DFT results

vdW-DF3-opt1 gives a (100)-oriented Sc2Se surface (Pnma) (slab thickness = 14.4 Å) (remark: doubtful: it includes the strain energy of another functional's geometry) a surface energy of 1.10 J/m2.